Ru(0001), with a quarter layer of O in hcp hollows (2×2), surface Ru atom (bonded to O and 9 Ru, and to 2 C and W of the adsorbate; 0.9 Å below the adsorbate-free surface's top heavy atom) beside reacted W(CO)6 (split into C5O5W (on Ru) and CO (on Ru)), coverage 0.99 per nm² | PBEsol ΔSCF on r²SCAN+rVV10 geometries (remark: its lab check passed, but had no case like this; other products may be lower) | ruthenium 3d5/2 electron binding energy below the Fermi level after calibration against a single experimental peak 280.13 eV | Ru 3d5/2 binding energy shift relative to the substrate peak 0.14 eV
clean RuAl(110), surface Ru atom (bonded to 6 Al and 4 Ru, and to F of the adsorbate; level with the adsorbate-free surface's top heavy atom; one of 2 alike) beside reacted SiF4 (split into F3Si (on Ru) and F (on Al and Ru)), adsorption density 1.00 nm⁻² | r²SCAN ΔSCF on r²SCAN+rVV10 geometries (remark: its lab check passed, but had no case like this; its calibration, in a metal, may not carry over; other products may be lower) | ruthenium 3d5/2 electron binding energy below the Fermi level after calibration against a single experimental peak 278.53 eV